First-principles data

crystal	space group	case	method	calculated band gap E_g [eV]	measured
ordered Ga0.2Al0.8Sb	I-4m2	-	SCAN	1.1	Ga0.2Al0.8Sb (alloy, F-43m): band gap 1.49 eV (300 K, cast ingot, p-type 8.6e17 to 2.8e18 cm-3, optical)
Sc2InN3	I4/mmm	-	DFT (PBEsol)	0.5	-
Sc4Ga2O	-	slab model of the (100) surface, thickness ≈ 8 Å, indices referred to the ordered cell, Y substituted for the outermost Sc	HSE06 hybrid DFT	0.0	-
ordered RuGe0.5Sn0.5	P4/mmm	(110) surface, d_slab = 8.7 Å	HSE06 hybrid DFT	0.0	-
K2MnCl4Br2	I4/mmm	(101) surface, d_slab = 5.7 Å	r2SCAN+rVV10	1.2	-
In4TeSe2S	P2/m	-	GW (G0W0 from r2SCAN)	1.4	-
dizirconium silicide	I4/mmm	(001) surface, d_slab = 7.6 Å	DFT (PBEsol)	0.0	bulk Zr2Si (tetragonal, I4/mcm): band gap 0 eV (metallic, no gap)
Pb3Sn2Se2Te3	R3m	(11-20) surface, 8.8 Å film	HSEsol	1.2	-
Hf3Mn2Ag	P4/mmm	(110) surface, d_slab = 8.8 Å	DFT (PBEsol)	0.0	-
WRh	Pmma	-	DFT (PBEsol)	0.0	WRh (phase not stated): band gap 0 eV (a metal, no gap)
SrPd2GaSi	P4/nmm	(100) surface, 6.4 Å film	HSE03	0.0	-
Y3Pt	Pnma	-	HSE06 hybrid DFT	0.0	-